{"compound": "orthorhombic AgInSe₂(100) surface", "system": "7.3 Å slab", "method": "HSE06", "E_vac − E_VBM [eV]": 6.26}